DFT results

Task: estimate the DD-r2SCANH with spin-orbit coupling result for tetragonal AlCu₂GaTe₄ [I4̄].
Answer: DD-r²SCANH direct–fundamental gap difference E_g,dir − E_g 0.14 eV